Calculated properties

crystal	space group	theory	remark	E_form [eV atom⁻¹]	experimental value
4H-silicon carbide	-	DFT-LDA	doubtful: it includes the strain energy of another functional's geometry	-0.3	formation enthalpy -66.6 kJ/mol (4H)
S5Se3Sn4	Cm	DFT-LDA	doubtful: it includes the strain energy of another functional's geometry	-0.5	-
Ga3O6Sc	Cm	DFT (PBEsol)	-	-2.3	-
AlGaInS2Te2	Pm	PET-OMat-S (machine-learned potential)	-	-0.4	-
Ge6Mn6Y	P6/mmm	DFT (PBE)	-	-0.3	-
silver indium telluride	R3m	WC	-	-0.1	AgInTe2 (I-42d): formation enthalpy -123 kJ/mol
Hf3La4O14Ti	R-3m	MACE-MPA-0 (machine-learned potential)	-	-3.7	-
AuCu3-type In3Sc	Pm-3m	DFT (PBEsol)	-	-0.4	-